At the PBEsol level, the (001) surface of EuI2 (space group Pbca) (8.1 Å film) shows a highest spin moment of any atom of 6.939 Bohr magnetons.
At the HSE06 level, the (010) face of Al2GaAs3 (space group Pmn21) (d_slab = 12.1 Å) shows a surface energy per unit area of 0.80 J m⁻².
At the MACE-MPA-0 (machine-learned potential) level, LaAc3 (space group Pm-3m) shows a K_0 of 28 GPa.
At the r2SCAN level, PtRu (space group P4/nmm) shows a DOS within ~0.2 eV of E_F of 0.836 states/eV per atom and an avg. Fermi velocity v_F of 5.479 10⁵ m/s.
According to LAK, orthorhombic perovskite GaYO3 (remark: doubtful: it includes the strain energy of another functional's geometry) has a formation energy of -3.06 eV/atom.
According to SOGGA, a (10-10) surface slab of Al2In3Ti3 (~13 Å thick, indexed on the ordered crystal's axes, outermost Al replaced by Sn) has a DOS within ~0.2 eV of E_F of 0.726 states/eV per atom.
According to LDA, potassium dichloroiodate (KICl2) (space group P63/mmc) (remark: without LO-TO splitting) has a highest Γ-point phonon frequency of 299 cm-1.
According to r2SCAN, a neutral Co vacancy in V4Fe3Co (space group P4/mmm) (32-atom cell, from the pure elements) (remark: doubtful) has a formation energy of 2.24 eV.